crystal  symmetry  system  functional  remark  result
MgZrN2  R-3m, No. 166  temperature: 600 K  r2SCAN  -  lattice thermal conductivity within one 100 nm grain (a) 6.7 W/(m K); lattice thermal conductivity within one 100 nm grain (b) 6.7 W/(m K); lattice thermal conductivity within one 100 nm grain (c) 3.5 W/(m K)
cinnabar-type HgSe  P3221  electrons  HSE06+SOC  -  Seebeck coefficient at 900 K (doping 1e+18 per cm³) -524 μV/K; Seebeck coefficient at 900 K (doping 1e+19 per cm³) -327 μV/K; Seebeck coefficient at 900 K (doping 1e+20 per cm³) -145 μV/K
CuInAl4S8  R3m, No. 160  -  r2SCAN  -  highest polar longitudinal frequency 459 cm-1
Ca3Al2Si2  Immm  -  HSE06+SOC  -  undoped conductivity over relaxation time (a, 300 K) 230 ×10¹⁸ per Ω m s; undoped conductivity over relaxation time (a, 600 K) 230 ×10¹⁸ per Ω m s; undoped conductivity over relaxation time (a, 900 K) 220 ×10¹⁸ per Ω m s; undoped conductivity over relaxation time (b, 300 K) 230 ×10¹⁸ per Ω m s; undoped conductivity over relaxation time (b, 600 K) 230 ×10¹⁸ per Ω m s; undoped conductivity over relaxation time (b, 900 K) 230 ×10¹⁸ per Ω m s
ZrAl4C4  P-3m1  -  r2SCAN  -  nearest neighbours (Al–C) 1.92 Å; nearest neighbours (Zr–C) 2.36 Å
Ta4CuGe  I422  -  r2SCAN  -  root mean square Fermi speed 0.39 ×10⁶ m/s; coupling weighted logarithmic mean phonon energy 14 meV; coupling weighted root mean square phonon energy 16 meV; lambda times mean square phonon energy 110 meV²; phonon energy below which half of lambda lies 14 meV; highest phonon energy 35 meV
HfZr2Pd4Sb4  I-42m, No. 121  hole-type charge carriers  r²SCAN+SOC  The undoped crystal's own electrons and holes change the coefficient by 10 μV/K or more up to 10¹⁸ per cm³ at 600 K and up to 10¹⁹ at 900 K, and the second set's often at heavier doping and lower temperature too. Those values hang on the gap, and on giving electrons and holes the same relaxation time. HSE06 gives these bands a gap of 0.77 eV  Seebeck coefficient at 300 K (doping 1e+18 per cm³) 555 μV/K; Seebeck coefficient at 300 K (doping 1e+19 per cm³) 363 μV/K; Seebeck coefficient at 300 K (doping 1e+20 per cm³) 200 μV/K; Seebeck coefficient at 300 K (doping 1e+21 per cm³) 69 μV/K
orthorhombic MnCoSi  Pnma, No. 62  XPS Si 2p signal, reference: silicon, in space group 227  r2SCAN  -  binding energy from the Fermi level 98.74 eV; binding energy shift -0.05 eV; initial state part of the shift 0.16 eV; screening part of the shift -0.21 eV
Ba2Ti5O9  Pmm2, No. 25  -  r²SCAN+U  has imaginary modes; without LO-TO splitting  highest zone-center phonon 627 cm⁻¹
BaHgSnS4  Ama2, No. 40  -  r²SCAN+rVV10  -  formation energy -1.04 eV per atom
SrTe2  I4/mcm  -  r²SCAN+rVV10  -  mean phonon frequency (Sr) 104 cm-1; mean phonon frequency (Te) 92 cm-1
BiCrSbO6  P42nm, No. 102  temperature: 300 K  r²SCAN+U  -  frequency below which heat is carried in 100 nm grains (50%) 81 cm-1; frequency below which heat is carried in 100 nm grains (90%) 221 cm-1